{"compound": "Ga4La5Zn", "space_group": "P4/mmm, no. 123", "method": "r2SCAN", "interband ε2 (3 eV)": 10, "interband ε2 (5 eV)": 6.8}
{"compound": "Cu2Y3Zn", "space_group": "P4/mmm, no. 123", "method": "r2SCAN", "interband ε2 (0.5 eV)": 63, "interband ε2 (0.75 eV)": 48, "interband ε2 (1 eV)": 33, "interband ε2 (1.25 eV)": 16, "interband ε2 (1.5 eV)": 10, "interband ε2 (2 eV)": 9.9}